Task: estimate the PET-OMAD-S (machine-learned potential) result for TiNbGe2(010) surface in Cmmm (4.7 Å film).
Answer: surface energy 1.05 J/m²

Q: What does GGA-PBEsol give for a neutral Al vacancy in InGaAlSb3 in P3m1 (24-atom cell, from the pure elements) (remark: doubtful)?
A: The defect formation energy is 1.78 eV.

Task: estimate the GGA-PBE result for LiCuHgI4 in P222.
Answer: shear modulus (Hill average) 6.47 GPa, Young's modulus (Hill average) 16.70 GPa, highest zone-centre vibration of the computed cell 284.6 cm⁻¹, energy of mixing from Cu2HgI4 and Li2HgI4 in the P-42m structure 1.890 meV/atom, Poisson's ratio (Hill average) 0.291 and longitudinal speed of sound in a polycrystal 2.089 km/s

Q: What does GGA-PBE give for CrW in Pm-3m (remark: doubtful)?
A: The density of states within about 0.4 eV of the Fermi level is 0.570 states/eV per atom, the Drude plasma energy (mean over directions) is 5.067 eV, the resistivity times mean free path, ρλ (mean over directions) is 9.173 10⁻¹⁶ Ω m² and the energy of mixing from Cr and W in the Im-3m structure is 26.74 meV/atom.